Q: What does DFT-r2SCAN give for the (111) surface of cubic SrMoO3 [Pm-3m] (ending in Mo over SrO3)?
A: The workfunction is 3.56 eV.